At the vdW-DF-cx level, orthorhombic NaHCl2 [Pnnm] (+1.5% [010] uniaxial strain) shows an average volume per atom of 21.0 Å³ per atom.
According to r²SCAN, rhombohedral magnesium cadmium mercury selenide (MgCdHg2Se4) [R3m] (R3m ordered phase, 20% dissimilar pairs) has an average volume per atom of 28.6 Å³ per atom.
At the r²SCAN+D3(BJ) level, C10H10Cl2CdN6O2 [P-1] (at 1 GPa) shows an average volume per atom of 10.1 Å³ per atom.
According to r²SCAN, orthorhombic calcium copper hafnium sulfide (CaCu2HfS4) [I222] (under 3 GPa pressure) has an average volume per atom of 19.4 Å³ per atom.
At the PBEsol level, rhombohedral Ag-Ni-In compound AgNi8In3 [R3m] ((10-10) plane strained biaxially by +0.5%) shows an average volume per atom of 13.2 Å³ per atom.
At the PBEsol level, orthorhombic In2Ga3As2Bi3 [Imm2] ((001) plane strained biaxially by +1.5%) shows an average volume per atom of 30.6 Å³ per atom.
According to r²SCAN, orthorhombic Ta-Nb-Ir-Ga compound Ta2NbIr3Ga3 [Amm2] has an average volume per atom of 15.5 Å³ per atom.
According to LDA, B2 IrAl [Pm-3m] has an average volume per atom of 13.1 Å³ per atom.
At the PBEsol level, orthorhombic W-Ir compound WIr5 [Amm2] ((100) plane strained biaxially by +1.2%) shows an average volume per atom of 14.5 Å³ per atom.
According to B3PW91, orthorhombic InGa3P2Sb2 [Cmm2] has an average volume per atom of 25.9 Å³ per atom.
According to PBEsol, orthorhombic magnesium vanadium oxide (MgV2O5) [Cmcm] (-2.4% [001] uniaxial strain) has an average volume per atom of 12.4 Å³ per atom.
According to PBEsol, tetragonal LaCoSiP [P4/nmm] has an average volume per atom of 18.2 Å³ per atom.
At the r²SCAN level, trigonal BaMoAsO6 [P312] shows an average volume per atom of 14.5 Å³ per atom.
At the MACE-MPA-0 (machine-learned potential) level, monoclinic ordered In2S0.5Te2.5 [C2/m] shows an average volume per atom of 31.9 Å³ per atom.
According to PBEsol, rhombohedral titanium vanadium carbide (Ti2V2C3) [R3m] has an average volume per atom of 10.4 Å³ per atom.
According to PET-MAD-S 1.6 (machine-learned potential), trigonal cadmium zinc antimonide (Cd2ZnSb2) [P3m1] has an average volume per atom of 25.8 Å³ per atom.